Simulation summary

Within r2SCAN meta-GGA, the Mo_Ru + N_i defect complex in Ru (P6_3/mmc, No. 194) (separated by 4.28 Å, 1 host atom adjacent to both, 6 Ru around N, 96-site supercell) is found to have a change in the relaxation volume on pairing of -0.1 Å³, a largest displacement of a host atom of 0.13 Å, a Bader charge of Mo of 0.83 e, a shortest Mo-Ru distance of 2.61 Å, a displacement of Mo off the lattice site of 0.01 Å and a Bader charge of N of -1.09 e.
Within r2SCAN meta-GGA, a pair of substitutional Al and S atoms on the Mo sublattice of Mo (Im-3m, No. 229) (cell with 108 lattice sites, actual separation 3.07 Å, nominal site separation 3.15 Å, 4 mutual host neighbours) is found to have a change in the relaxation volume on pairing of 0.0 Å³, a largest displacement of a host atom of 0.06 Å, a Bader charge of Al of 1.04 e, a shortest Al-Mo distance of 2.72 Å, a displacement of Al off the lattice site of 0.08 Å and a Bader charge of S of -1.05 e.